formula  space group  system  method  remark  result
a-InGaZnO4 (cooling rate 3 K/ps)  -  Ga atom (with a share of the trapped electrons; neighbours O at 1.93, 2.03, 2.03 and 2.07 Å; nearest metal Ga at 2.60 Å; 1.21 Å from the defect) at an O vacancy holding one H (charge -1; as H on metal; the missing O was bonded to 1 In, 1 Ga and 2 Zn; nearest metals Ga at 1.2 Å, Ga at 1.7 Å, Ga at 2.8 Å, Zn at 3.0 Å and In at 3.3 Å)  r2SCAN  a learned potential made the glass; it may ionize in a larger cell; metals trap two of the electrons, and in HSE06 such forms are almost never as stable as charge +1  change in s-orbital occupation in the atomic sphere relative to the same atom in the defect-free structure 0.08
α-quartz silicon dioxide  P3_221, No. 154  H_i center, charge -1  r2SCAN  such values missed their lab check  initial-state O 1s BE shift vs. pristine bulk (one atom, 3.2 Å from defect center) -0.70 eV; initial-state O 1s BE shift vs. pristine bulk (one atom, 3.3 Å from defect center) -2.27 eV
monoclinic HfO2  P21/c  In on Hf's site next to a vacancy of O, on the O site with 3 Hf neighbours at a mean 2.08 Å, net spin 0 μB at charge -1 and 1 μB at charge -2  HISS + one-dimensional multiphonon theory with HSE06 coupling  such values missed their lab check badly, and real capture can be far faster  direct MPE electron capture cross section at 300 K (initial charge -1) 5.3e-18 cm²
clean Ru(0001) surface  -  C atom (in C4H9S; bonded to 3 H and C) of reacted BuSH (split into C4H9S (on Ru) and H (on Ru)), coverage 0.99 per nm²  r2SCAN ΔSCF on r2SCAN+rVV10 geometries  its lab check passed, but had no case like this; other products may be lower  C 1s core-level binding energy (CLBE, Fermi-level reference, aligned to one measured peak) 284.57 eV